{"formula": "Si", "case": "Au–Te complex (Au_Si–Te_Si), defect charge +1, total spin 1, approximate point group C3v", "xc": "DD-PBE0 on HSE06 geometries", "remark": "the ground state is unsure", "total gold spin population [electrons]": 0.33, "total silicon spin population [electrons]": 1.65, "total tellurium spin population [electrons]": 0.02}